the ordered Hf0.2Ti0.8C (110) surface (I4/mmm, No. 139) (4.4 Å film) was studied in optB88-vdW (remark: doubtful), where its density of states within about 0.2 eV of the Fermi level equals 0.161 states/eV per atom.
Within HSE06, a (001)-oriented film of Pd2Ti (about 9 Å thick, with Pt for the outermost Pd) is found to have a density of states within about 0.2 eV of the Fermi level of 0.919 states/eV per atom.
Within HSE06, the CoGeSn (110) surface (F-43m, No. 216) (14.5 Å film) (remark: doubtful) is found to have a density of states within about 0.2 eV of the Fermi level of 0.404 states/eV per atom.
Within TASK, In2ScY2 (P4/mbm, No. 127) is found to have a density of states within about 0.2 eV of the Fermi level of 0.601 states/eV per atom.